compound	space group	functional	result
CsSnI3	C2/m, No. 12	DFT (r2SCAN)	calculated band gap 2.57 eV
Ba2IrCd	P63/mmc	DFT (r2SCAN)	volume 40.6 Å³ per atom